Computed values

4H-Ge, under biaxial strain of +2.4% in the (0001) plane, other dimensions fixed / HSE06 hybrid DFT / calculated energy gap: 0.00 eV